Computed values

Task: estimate the r2SCAN+rVV10 result for tetragonal La₃Cu₂BiO₈ in #99 (remark: doubtful).
Answer: average DOS within approximately ±0.4 eV of the Fermi level 0.177 states/eV per atom

Task: estimate the DFT (LDA) result for iron incorporated on the manganese sublattice (Fe_Mn) in hexagonal Mn₃Co in #194 (1 in 18).
Answer: average DOS within approximately ±0.4 eV of the Fermi level 1.108 states/eV per atom

Q: What does rVV10+SOC give for tetragonal LaRuIrAs₂ in #119?
A: The average DOS within approximately ±0.4 eV of the Fermi level is 0.608 states/eV per atom.

Task: estimate the DFT-r2SCAN result for tungsten incorporated on the hafnium sublattice (W_Hf) in tetragonal HfTi₂V₂N₅ in #139 (1 in 5) (remark: doubtful: the cells may differ in a second way, such as a distortion that only some of them made, so their differences needn't come from the stated change).
Answer: average DOS within approximately ±0.4 eV of the Fermi level 0.440 states/eV per atom

Q: What does DFT-PBEsol give for orthorhombic La₂Pd₃AuSb₄ in #21?
A: The average DOS within approximately ±0.4 eV of the Fermi level is 0.378 states/eV per atom.

Q: What does DFT-r2SCAN give for monoclinic Y₆MgZn₃Ga₂ in #8?
A: The average DOS within approximately ±0.4 eV of the Fermi level is 0.656 states/eV per atom, the G_Hill is 37.62 GPa, the E_Hill is 94.20 GPa, the Y₃Zn₂Ga–Y₃Mg₂Ga mixing energy (P3̄m1 endmembers as reference) is -5.487 meV per atom, the Poisson's ratio from the Hill-averaged bulk and shear moduli is 0.252 and the longitudinal acoustic velocity (polycrystalline average) is 4.625 km s⁻¹.

Q: What does DFT-r2SCAN give for tetragonal Zr₅Ru in #123?
A: The average DOS within approximately ±0.4 eV of the Fermi level is 1.060 states/eV per atom.

Task: estimate the DFT-PBEsol result for monoclinic Au₃Ag₄In₅ in #8.
Answer: average DOS within approximately ±0.4 eV of the Fermi level 0.277 states/eV per atom

Q: What does DFT-PBEsol give for hexagonal Ta₄GaAlC₂ in #187?
A: The average DOS within approximately ±0.4 eV of the Fermi level is 0.331 states/eV per atom.

Task: estimate the DFT (LDA) result for a neutral S vacancy (site 1 of 3) in VSnS3Te in P3m1 (24-atom cell) (remark: doubtful: the cell, or its vacuum, may be too small for this result).
Answer: average DOS within approximately ±0.4 eV of the Fermi level 0.511 states/eV per atom, spin polarisation of the electronic states near the Fermi level 20.31 %, net spin magnetisation per cell 2.641 μ_B and maximum site-projected spin moment 1.308 μ_B

Task: estimate the r2SCAN+rVV10 result for YRh5SnP2 in P4/mmm.
Answer: average DOS within approximately ±0.4 eV of the Fermi level 0.382 states/eV per atom

Q: What does DFT-r2SCAN give for gallium incorporated on the aluminum sublattice (Ga_Al) (site 2 of 3) in trigonal CoAl₅ in #164 (1 in 20)?
A: The average DOS within approximately ±0.4 eV of the Fermi level is 0.437 states/eV per atom, the spin polarisation of the electronic states near the Fermi level is -21.84 %, the net spin magnetisation per cell is 3.171 μ_B and the maximum site-projected spin moment is 1.033 μ_B.

Q: What does optB88-vdW give for a neutral Zn vacancy in Sr3Rh2Zn in R-3c (24-atom cell)?
A: The average DOS within approximately ±0.4 eV of the Fermi level is 0.601 states/eV per atom.

Task: estimate the r2SCAN+SOC result for a neutral missing silicon atom (v_Si) in orthorhombic Ba₂CuGeSi₂ in #69 (24-atom cell).
Answer: average DOS within approximately ±0.4 eV of the Fermi level 0.403 states/eV per atom

Task: estimate the rev-vdW-DF2 result for Ga substituting for Si (site 6 of 6) in Si3C4 in Imm2 (16.7% Ga).
Answer: average DOS within approximately ±0.4 eV of the Fermi level 0.127 states/eV per atom

Q: What does DFT-r2SCAN give for trigonal Sc₆IrTe₂ in #157?
A: The average DOS within approximately ±0.4 eV of the Fermi level is 0.958 states/eV per atom.

Q: What does HSEsol give for Ca2AuCu in P4/mmm?
A: The average DOS within approximately ±0.4 eV of the Fermi level is 0.563 states/eV per atom.

Task: estimate the DFT-r2SCAN result for manganese incorporated on the cobalt sublattice (Mn_Co) (site 1 of 2) in tetragonal FeCo₃Ni₁₂ in #123 (8.33% Mn).
Answer: average DOS within approximately ±0.4 eV of the Fermi level 0.920 states/eV per atom, spin polarisation of the electronic states near the Fermi level -70.40 %, net spin magnetisation per cell 72.45 μ_B and maximum site-projected spin moment 3.649 μ_B

Q: What does SG4 give for Sc substituting for Zr in Zr3Au3Cu2 in P-62m (1 in 9)?
A: The average DOS within approximately ±0.4 eV of the Fermi level is 0.880 states/eV per atom.

Task: estimate the DFT-r2SCAN result for a neutral palladium self-interstitial (Pdᵢ) in monoclinic BaPt₄Pd₈ in #12 (26-atom cell).
Answer: average DOS within approximately ±0.4 eV of the Fermi level 1.034 states/eV per atom

Q: What does DFT-HSE06 give for nitrogen incorporated on the carbon sublattice (N_C) (next to 3 Nb and 3 Zr) in trigonal ZrNb₃Al₂C₂ in #156 (1 in 8)?
A: The average DOS within approximately ±0.4 eV of the Fermi level is 0.299 states/eV per atom.

Task: estimate the SOGGA11 result for hexagonal Pt₂B in #194.
Answer: average DOS within approximately ±0.4 eV of the Fermi level 0.492 states/eV per atom

Task: estimate the DFT-r2SCAN result for hexagonal Ta₂CN in #187.
Answer: average DOS within approximately ±0.4 eV of the Fermi level 0.496 states/eV per atom

Q: What does TM give for trigonal Sr₃Mn₂FeO₉ in #156?
A: The average DOS within approximately ±0.4 eV of the Fermi level is 0.204 states/eV per atom, the spin polarisation of the electronic states near the Fermi level is 53.00 % and the maximum site-projected spin moment is 2.978 μ_B.

Task: estimate the DFT-PBEsol result for tetragonal Sc₂Ti₂Sn₂O in #139.
Answer: average DOS within approximately ±0.4 eV of the Fermi level 0.828 states/eV per atom

Q: What does optB88-vdW give for Ga substituting for Si in B20 NiSi in P213 (6.25% Ga)?
A: The average DOS within approximately ±0.4 eV of the Fermi level is 0.338 states/eV per atom.

Q: What does DFT-r2SCAN give for copper incorporated on the titanium sublattice (Cu_Ti) (15-fold site) in hexagonal pentatitanium trisilicide (1 in 20)?
A: The average DOS within approximately ±0.4 eV of the Fermi level is 0.639 states/eV per atom.

Task: estimate the BEEF-vdW result for trigonal TaNb₄VC₃ in #156.
Answer: average DOS within approximately ±0.4 eV of the Fermi level 0.509 states/eV per atom

Q: What does DFT-PBEsol give for platinum incorporated on the silicon sublattice (Pt_Si) in cubic trichromium silicide in #223 (1 in 8)?
A: The average DOS within approximately ±0.4 eV of the Fermi level is 0.719 states/eV per atom.

Q: What does DFT-HSE06 give for Ge substituting for C in Nb2C in P-3m1 (1 in 9)?
A: The average DOS within approximately ±0.4 eV of the Fermi level is 0.351 states/eV per atom.

Q: What does DFT-PBEsol give for trigonal Ga₂Al₂AsSb₃ in #156?
A: The average DOS within approximately ±0.4 eV of the Fermi level is 0.050 states/eV per atom.

Task: estimate the DFT-HSE06 result for hexagonal Pd₆CdGa in #187.
Answer: average DOS within approximately ±0.4 eV of the Fermi level 0.582 states/eV per atom and highest zone-center phonon frequency of the computed cell 212.2 1/cm